{"compound": "Cd₅Hg₃P₁₆", "space_group": "P1, #1", "method": "r2SCAN+rVV10", "mass per unit volume [g/cc]": 4.98, "signed distance to the hull of all other phases (positive above) [meV per atom]": 35, "E_coh [eV atom⁻¹]": 2.83}
{"compound": "GaScO₃", "space_group": "Pna2₁, #33", "system": "(010) slab", "method": "HSE06, as a correction to r2SCAN", "remark": "a learned potential puts a cut that couldn't be used 0.30 J/m² lower", "E_vac − E_C (HSE06) [eV]": 3.37, "ionization energy I from DFT-HSE06 [eV]": 8.74}
{"compound": "Sn₂Zr₆C", "space_group": "Fm-3m, #225", "method": "GGA-PBEsol", "net magnetization [Bohr magnetons per atom]": 0.00}
{"compound": "OsV", "space_group": "Pm-3m, #221", "method": "r²SCAN", "net magnetization [Bohr magnetons per atom]": 0.37}
{"compound": "Ni₁₉PbO₂₀", "space_group": "P4/nmm, #129", "system": "(001) slab", "method": "r2SCAN+U", "surface energy [J m⁻²]": 0.12}
{"compound": "Rh₃Tm₂Ge₅", "space_group": "C2/c, #15", "method": "r²SCAN", "mass per unit volume [g/cc]": 9.64, "signed distance to the hull of all other phases (positive above) [meV per atom]": 22, "total DOS at the Fermi energy [per eV per atom]": 0.41}
{"compound": "Ni₁₂GeSb₃", "space_group": "P4/mmm, #123", "method": "r²SCAN", "shear modulus [GPa]": 61, "Young's modulus [GPa]": 165}
{"compound": "SnNi₂Y₂", "space_group": "Immm, #71", "method": "r²SCAN", "calculated energy gap [eV]": 0.00}
{"compound": "NiMgK₂Si₂O₇", "space_group": "P312, #149", "method": "r2SCAN+U", "mass per unit volume [g/cc]": 3.74, "signed distance to the hull of all other phases (positive above) [meV per atom]": 21}
{"compound": "Lu5Si4", "space_group": "P21/c", "method": "r²SCAN", "mean atomic volume [Å3/atom]": 21.3}
{"compound": "GaAu₂Ge₃As", "space_group": "Pmma, #51", "method": "r²SCAN", "formation energy per atom [eV atom⁻¹]": -0.07}
{"compound": "aluminum phosphide (AlP)", "space_group": "R-3, #148", "method": "r²SCAN", "net magnetization [Bohr magnetons per atom]": 0.00}
{"compound": "Zr12PtC8Bi8", "space_group": "R-3m", "method": "r²SCAN", "shear modulus [GPa]": 42, "Young's modulus [GPa]": 110}
{"compound": "MoLi₂Te₂", "space_group": "R-3c, #167", "method": "r2SCAN+rVV10", "mean atomic volume [Å3/atom]": 24.3}
{"compound": "K2Au2TiTe4", "space_group": "C222", "method": "r2SCAN+rVV10", "net magnetization [Bohr magnetons per atom]": 0.00}
{"compound": "Ta₃Hf₂Sr₃NaN₁₀", "space_group": "C2, #5", "system": "(151) slab", "method": "r²SCAN", "surface energy [J m⁻²]": 0.85}
{"compound": "MgZnO2", "space_group": "P2/m", "method": "r²SCAN", "mean atomic volume [Å3/atom]": 10.4}
{"compound": "LuPt5Si", "space_group": "P4/mmm", "method": "r²SCAN", "mass per unit volume [g/cc]": 17.31, "signed distance to the hull of all other phases (positive above) [meV per atom]": -25, "E_coh [eV atom⁻¹]": 6.36, "total DOS at the Fermi energy [per eV per atom]": 0.26}
{"compound": "Al₃Ga₈MgCa₁₁Si₁₂AsN₃₆", "space_group": "P1, #1", "system": "(100) slab", "method": "r²SCAN", "surface energy [J m⁻²]": 1.73}
{"compound": "KW2O5", "space_group": "Pnma", "method": "r²SCAN", "formation energy per atom [eV atom⁻¹]": -2.04}
{"compound": "GaBe₂HgCuTe₅", "space_group": "P2₁, #4", "method": "r2SCAN+rVV10", "net magnetization [Bohr magnetons per atom]": 0.00}
{"compound": "Al₃BeMgBO₈", "space_group": "Pmn2₁, #31", "system": "point defect Neᵢ", "method": "r2SCAN, against HSE06's band edges", "acceptor ionization energy ΔE_A from the valence band edge [eV]": 8.13}
{"compound": "Ga₃CdY₂Ge", "space_group": "P2₁/m, #11", "method": "r²SCAN", "formation energy per atom [eV atom⁻¹]": -0.60}
{"compound": "WNbO₅", "space_group": "Pnma, #62", "method": "r2SCAN+U", "bulk elastic modulus [GPa]": 169}
{"compound": "PdAg₇F₄", "space_group": "P3m1, #156", "method": "r²SCAN", "formation energy per atom [eV atom⁻¹]": -0.81}
{"compound": "LiNbO3-type ZnTiO3", "space_group": "R3c", "method": "r²SCAN", "self-trapping energy E_ST for electrons [eV]": 0.45, "electron polaron level below the CBM [eV]": 1.20}
{"compound": "Bi₂RuHf₂Li", "space_group": "P4/mmm, #123", "method": "r²SCAN", "net magnetization [Bohr magnetons per atom]": 0.00}
{"compound": "TaIrCa₂O₆", "space_group": "P2₁/c, #14", "method": "GGA-PBEsol", "mean atomic volume [Å3/atom]": 11.7}
{"compound": "AlGa₂Mn₅", "space_group": "I4/mmm, #139", "system": "(114) slab", "method": "r²SCAN", "workfunction [eV]": 4.52}
{"compound": "RbPa2P3", "space_group": "P-3m1", "system": "(0001) surface", "method": "r²SCAN", "workfunction [eV]": 1.54}
{"compound": "Ru₅W₂SiB₂", "space_group": "P4/mbm, #127", "method": "r²SCAN", "mass per unit volume [g/cc]": 12.64, "signed distance to the hull of all other phases (positive above) [meV per atom]": -89, "E_coh [eV atom⁻¹]": 6.85, "total DOS at the Fermi energy [per eV per atom]": 0.37}
{"compound": "Zn₃Ni₂Zr", "space_group": "Imm2, #44", "system": "(101) slab", "method": "RPBE", "remark": "on the Ni2Zn side of (101), next to Ni and Zr", "RPBE activation energy for N₂ dissociation from the gas phase [eV]": 1.23, "RPBE transition-state energy for N₂ dissociation [eV]": 1.23}